Calculations on the band of the O-H stretch of OH bonded to Hf (the 3rd highest in wavenumber of 3 such; one mode per cell) at the reacting site before the step Hf-O-H* + SiCl4 → Hf-O-SiCl3* + HCl (earlier: HfCl4 binds at O-H and loses Cl as HCl, then H2O replaces the grafted group's Cl with OH, releasing HCl (three times)) on α-cristobalite SiO2(101) with 4.9 single silanols per nm² (1.6 nm² cell) with rev-vdW-DF2 yield a mean length of the stretching bonds of 0.973 Å. Calculations on the band of the symmetric Si-H stretch of SiH3 bonded to Ge (2 modes per cell) at the reacting site after the step Si2H6(g) → SiH3* + SiH3* (at the two atoms of one dimer (bare Ge and bare Ge)) on otherwise H-covered Ge(001)-2×1 (2.6 nm² cell) with r2SCAN+rVV10 (remark: the product may have lower forms) yield a mean length of the stretching bonds of 1.485 Å and a Cartesian force constant between the bond's two atoms (along the bond) of 16.7 eV/Å². Calculations on the band of the antisymmetric N-H stretch of weakly hydrogen-bonded NH2 bonded to Si (5 modes per cell) at the reacting site after the step N-H* + MoCl5 → N-MoCl4* + HCl on β-Si₃N₄(0001) covered with NH₂ (6.0 nm⁻²) and NH (6.0 nm⁻²) (1.5 nm² supercell) with GGA-PBEsol (remark: the product may have lower forms) yield a mean length of the stretching bonds of 1.022 Å. Calculations on the band of the Si-C stretch of CH3 bonded to Si (mixed with the motion of the slab's own bonds; 9 modes per cell) on silicon (111) surface terminated with one CH₃ group per outermost atom (1.2 nm² supercell) with GGA-PBEsol yield a mean length of the stretching bonds of 1.907 Å. With GGA-PBEsol, we obtain for the band of the N-H stretch of weakly hydrogen-bonded NH bonded to three Al (one mode per cell) at the reacting site after the step N-H* + HfCl4 → N-HfCl3* + HCl on AlN(10-10), with one NH2 on each top Al and one H on each top N (0.9 nm² cell) (remark: the product may have lower forms) a mean length of the stretching bonds of 1.040 Å. With rev-vdW-DF2, we obtain for the band of the symmetric Hf-Cl stretch of Cl bonded to Hf (one mode per cell) at the reacting site after the step Si-H* + HfCl4 → Si-HfCl3* + HCl on H-saturated Si₀.₅Ge₀.₅(100)-(2×1) with one H per dimerized surface atom (1.2 nm² supercell) (remark: one random arrangement of the alloy; the product may have lower forms) a mean length of the stretching bonds of 2.316 Å. With GGA-PBEsol, we obtain for the band of the O-H stretch of hydrogen-bonded OH bonded to two Hf (the lower in wavenumber of 2 such; one mode per cell) at the reacting site after the step O-H* + WF6 → O-WF5* + HF on hydroxylated m-HfO₂(-111) surface (OH coverage: 2.3 nm⁻² terminal, 2.3 nm⁻² bridging) (1.3 nm² supercell) (remark: the product may have lower forms) a mean length of the stretching bonds of 1.018 Å. With GGA-PBEsol, we obtain for the band of the O-H stretch of weakly hydrogen-bonded OH bonded to Hf and three Mg (2 modes per cell) at the reacting site after the step O-H* + HfCl4 → O-HfCl3* + HCl on hydroxylated MgO(111), with 13.1 bridging OH per nm² (0.9 nm² supercell) (remark: the product may have lower forms) a mean length of the stretching bonds of 0.981 Å.